Simulation summary

formula & case & theory & remark & ⁶⁷Zn NQCC (C_Q) [MHz] & quadrupolar asymmetry \\
\hline
amorphous InGaZnO4 & Zn atom (neighbours O at 1.91, 2.01 and 2.03 Å; H at 1.67 Å; nearest metal Zn at 2.98 Å; 1.67 Å from the defect) at interstitial H (charge -1; as H on metal; nearest metals Zn at 1.7 Å, Zn at 1.7 Å, Zn at 2.6 Å, Zn at 2.8 Å and Zn at 3.3 Å) & r²SCAN & such values missed their lab check; a learned potential made the glass; usually not the lowest form at this charge; includes a lasting rearrangement of the glass; the sign means little, as η is near 1 & 19.2 & 0.97 \\